DFT results

formula, symmetry, case, functional, heat of formation [eV per atom], experiment
ScFe6Co6, Immm, -, r2SCAN meta-GGA, -0.11, -
SnBiAsTe, P2_1/m, -, rev-vdW-DF2, -0.14, -
LiCaF3, Pnma, spin-paired calculation, DFT (PBE), -3.48, -
CaZn5, P6/mmm, -, r2SCAN meta-GGA, -0.27, "formation enthalpy -138.1 kJ/mol, or -0.2386 eV/atom (ξ)"
NaLi4TaO5, C2/m, -, r2SCAN meta-GGA, -2.44, -
β2-Na2ThF6, -, -, r2SCAN meta-GGA, -3.84, -
LiCrPO4, Pnma, -, HSE06 hybrid DFT, -2.33, -
CsPdF3, P6_3/mmc, -, HSE06 hybrid DFT, -2.02, -
TaP, I4_1md, -, r2SCAN meta-GGA, -1.03, -
CuMo2O7, P-1, -, r2SCAN meta-GGA, -1.76, -
RbMgMnSb2, I-4m2, -, r2SCAN meta-GGA, -0.49, -
CsRb2As, Fm-3m, -, r²SCAN+rVV10, -0.44, -
bytízite (Cu3SbSe3), -, -, r²SCAN+rVV10, -0.17, "formation enthalpy -164 kJ/mol (298 K, EMF)"
Ba2LaTaO6, I4/m, -, r2SCAN meta-GGA, -3.38, -
AcBiNi2O6, R3, -, r²SCAN+U, -1.80, -
Th2AgAuIn2, P6_3mc, -, r2SCAN meta-GGA, -0.51, -
CsCu2Se3, Cmcm, -, r2SCAN meta-GGA, -0.55, -
NaAg3O2, Ibam, -, HSE06 hybrid DFT, -0.44, -
MgBe2N2, P-3m1, -, HSE06 hybrid DFT, -1.13, -
Hf2MnRh, Fm-3m, -, DFT (PBE), -0.51, -
Li3BeF5, P-31m, -, r2SCAN meta-GGA, -3.24, -
KNbF6, R3m, -, DFT (PBE), -3.15, -
RuVF6, P-1, -, r²SCAN+U, -2.52, -
SrYb3O4, Pm-3m, -, r2SCAN meta-GGA, -3.07, -